Within DD-PBE0 on HSE06 geometries, Fe replacing Y in cubic yttrium oxide (charge -2, spin 3/2, on the Y site with 6 O at a mean 2.28 Å, about C1 symmetry, nucleus: Y with 6 O at 2.25 to 2.36 Å, 3.2 Å from the atom with the most spin, mean of 2 alike) (remark: hardly checked against measurements for such a metal; the isotropic part lacks core polarization) is found to have an A_iso(⁸⁹Y) of 5.88 MHz and an Y-89 axial HFCC b (A∥ = a_iso + 2b) of 0.62 MHz.